Al2O3 on InGaZnO4 (both amorphous), Al atom (bonded to 4 O at 1.69 to 1.82 Å; 2.8 Å from the defect's centre; 4.0 Å into the amorphous Al2O3 from the interface) at an O vacancy with added N (charge +4; spin moment 1 μB; 1.5 Å into the amorphous Al2O3 from the interface) in a stack by PBEsol ΔSCF on HSE06 geometries (remark: atoms' shifts narrowly missed their lab check; one small model of the interface; the mean of any spin-split line; includes a wider rearrangement of the stack; an unsure alignment; atoms move off their sites; the frozen core made Al's shifts 12% off in test molecules) => Al 2p core-level shift relative to the same atom in the defect-free structure 0.96 eV